Calculated properties

gaseous MoCl4(NCMe)2, name: bis(acetonitrile)tetrachloromolybdenum by ωB97M-V//ωB97X-D3(BJ) (remark: not checked against measurements; far from the other functionals) => vertical IE 8.02 eV
antipolar orthorhombic (Pbca) ZrO2 with La on 12.5% of the cation sites and compensating vacancies on 3.12% of the O sites, with the dopants filling adjacent cation planes in turn, normal to the polar phase's a axis, stress-free, Zr28La4O62 cell by LDA (remark: not checked against measurements) => theoretical energy gap (counting any defect levels) 3.55 eV